Simulation summary

crystal, space group, case, method, result
PbGeP2, I-42d, on the lattice of CdGeP2, PBEsol, density of states within about 0.2 eV of the Fermi level 0.371 states/eV per atom
SrMnWO6, P312, -, MACE-MPA-0+D3(BJ) (machine-learned potential), volume 13.7 Å³ per atom